Simulation summary

[DFT (r2SCAN)] BaPd2Au [R-3m]: formation energy per atom = -0.57 eV atom⁻¹
[DFT (r2SCAN)] orthorhombic intermetallic SrRu2Sn3 [Cmcm]: formation energy per atom = -0.26 eV atom⁻¹
[r²SCAN+rVV10] triclinic Ag4Br5Cl2 [P-1]: formation energy per atom = -0.35 eV atom⁻¹
[r²SCAN+rVV10] monoclinic K2CdHfSe4 (potassium cadmium hafnium selenide) [P2/m]: formation energy per atom = -1.34 eV atom⁻¹
[r²SCAN+rVV10] rhombohedral BiMn4Se8 (bismuth manganese selenide) [R-3m]: formation energy per atom = -0.63 eV atom⁻¹
[r²SCAN+rVV10] monoclinic KNaMoS4 (potassium sodium molybdenum sulfide) [P2_1/m]: formation energy per atom = -1.02 eV atom⁻¹
[r²SCAN+rVV10] tetragonal CsTl2ZnBr5 (cesium thallium zinc bromide) [I4/mcm]: formation energy per atom = -1.27 eV atom⁻¹
[DFT (r2SCAN)] tetragonal YPt2Si2 (yttrium platinum silicide) [I4/mmm]: formation energy per atom = -1.09 eV atom⁻¹